Simulation summary

| Compound | Functional | Remark | Result |
|---|---|---|---|
| the reaction Mo(CO)6* + O* → Mo(CO)5* + CO2* on Mo(111) | harmonic transition-state theory on optB88-vdW//rev-vdW-DF2 | the same calculation in rev-vdW-DF2 missed its lab check on barriers; a lower minimum lies just before the saddle | log10 of the forward rate constant in s⁻¹ at 200 °C, per site at unit coverages -0.5; log10 of the forward rate constant in s⁻¹ at 300 °C, per site at unit coverages 2.0; log10 of the forward rate constant in s⁻¹ at 400 °C, per site at unit coverages 3.8 |
| elementary step CH₃NH* + * → CH₃* + NH* on Ru(101̄5) | harmonic transition-state theory on optB88-vdW//rev-vdW-DF2 | the same calculation in rev-vdW-DF2 missed its lab check on barriers | lg(k_fwd/s⁻¹) at 200 °C -2.4; lg(k_fwd/s⁻¹) at 300 °C 0.4; lg(k_fwd/s⁻¹) at 400 °C 2.4; log10 of the reverse reaction rate per site in s⁻¹ at unit coverages and 300 °C -3.9 |
| elementary step Rh(CH₂CHCH₂)(CO)* + * → Rh(CO)* + CH₂CHCH₂* on Rh(111) | harmonic transition-state theory on rev-vdW-DF2 | this method missed its lab check on barriers; DFT didn't follow the whole path | lg(k_fwd/s⁻¹) at 200 °C 10.9; lg(k_fwd/s⁻¹) at 300 °C 11.1; lg(k_fwd/s⁻¹) at 400 °C 11.3; log10 of the reverse reaction rate per site in s⁻¹ at unit coverages and 300 °C 11.9 |